DFT results

| Formula | Symmetry | Functional | Result |
|---|---|---|---|
| CsLiAmO3 | Cmcm | r²SCAN | nearest-neighbour Li–O distance 1.92 Å; nearest-neighbour Am–O distance 2.24 Å; nearest-neighbour Cs–O distance 3.20 Å |
| Sr10CuFe4O20 | No. 87 | r²SCAN+U | nearest-neighbour Fe–O distance 1.86 Å; nearest-neighbour Cu–O distance 1.92 Å; nearest-neighbour Sr–O distance 2.48 Å |